{"formula": "KIrS2", "sg": "R3m, no. 160", "case": "+1.5% [0001] uniaxial strain", "xc": "PBEsol", "atomic volume [Å³ per atom]": 19.9}